First-principles data

PBEsol gives MoWO5 (I4mm) an incompressibility of 155 GPa.